Within r2SCAN+rVV10, HgBF4 (C2/m) is found to have an effective electron mass at 2° to the [101] direction of 0.80 m₀, an effective mass of electrons along the crystallographic b axis of 0.97 m₀ and an effective electron mass at 10° to the [10−1] direction of 1.2 m₀.
Within r2SCAN+rVV10, RbKMg₂P₂ (P4mm) is found to have an ab-plane effective electron mass of 0.23 m₀ and an effective electron mass in the c direction of 0.26 m₀.
Within r²SCAN, CuReO4 (I41cd) is found to have an ab-plane effective electron mass of 5.7 m₀ and an effective electron mass in the c direction of 10 m₀.
PbUF6 (Cmme) was studied in r2SCAN+U, where its effective mass of electrons along the crystallographic b axis equals 18 m₀.